DFT results

Task: estimate the GGA-PBEsol result for Y substituting for La in L12 LaSn3 [Pm-3m] (1 in 8).
Answer: D(E) averaged from about 0.4 eV below to about 0.4 eV above EF 0.558 states/eV per atom

Task: estimate the WC result for Si2CGe [Pmm2].
Answer: D(E) averaged from about 0.4 eV below to about 0.4 eV above EF 0.125 states/eV per atom

Q: What does MS2 give for substitutional antimony on the tin site in Nb2CSn MAX phase (Sb doping level: 25%)?
A: The D(E) averaged from about 0.4 eV below to about 0.4 eV above EF is 0.481 states/eV per atom.

Task: estimate the GGA-PBEsol result for a neutral vacant titanium site (site 1 of 2) in HfZrTi2N4 [I-4m2] (calculated in a cell of 32 atoms).
Answer: D(E) averaged from about 0.4 eV below to about 0.4 eV above EF 0.355 states/eV per atom